Simulation summary

With transition-state theory on r2SCAN+rVV10 (no better than guessing on published processes), we obtain for the initial uptake of RuO4 after the inhibitor butylphosphonic acid (100 Pa; a full layer wherever it stays) on bare Ru(0001) versus amorphous SiO2 with 4.1 OH per nm² (precursor at 10 Pa) (remark: this method missed its lab check on sticking probabilities; first steps on ideal surfaces, not a film's selectivity; one patch of a glass that a learned potential made; the slab has a lower form; this approach missed its lab check on selectivity; uptake on Ru(0001) may be too low) a log10 of the relative uptake rate on Ru(0001) versus SiO2 at 250 °C of 2.0.